Calculated properties

With r2SCAN, we obtain for interstitial Al in Al8Mo3 (space group C2/m) (cell with β = 101°) (remark: not checked against measurements; the path runs obliquely to this direction) a migration volume along c of 1.2 Å³, a ν* (Vineyard), ∥ c of 3.2 THz and an unstable-mode frequency (magnitude) at the saddle point for diffusion along [001] of 3.5 THz. With r2SCAN, we obtain for Al vacancy in Al2La (space group Fd-3m) (remark: not checked against measurements) a ΔV_m of 4.4 Å³, an attempt frequency from Vineyard theory of 6.3 THz and a magnitude of the imaginary frequency at the saddle point of 3.7 THz. Calculations on a vacancy on the titanium sublattice in orthorhombic intermetallic Al2Ti (space group No. 65) (with the a axis shorter than b) with r2SCAN (remark: not checked against measurements; uses lower magnetic states in which it wasn't relaxed) yield an a-axis migration volume of 4.4 Å³, a Vineyard attempt frequency along a of 47 THz and an imaginary mode frequency at the transition state (absolute value), hop along a of 3.8 THz. With r2SCAN, we obtain for a nickel interstitial in orthorhombic nickel silicide (NiSi) (space group No. 62) (remark: not checked against measurements) a migration volume along c of 3.1 Å³, a ν* (Vineyard), ∥ c of 64 THz and an unstable-mode frequency (magnitude) at the saddle point for diffusion along [001] of 4.1 THz.